Calculated properties

YAu₂ (I4/mmm), substitutional In impurity at the Au site, 1 of 18 replaced
functional: hybrid DFT (HSE06)
substitution energy E_sub: 0.76 eV

hexagonal hafnium diboride, substitutional Re impurity at the Hf site, 1 of 8 replaced
functional: DFT (LDA)
substitution energy E_sub: 3.77 eV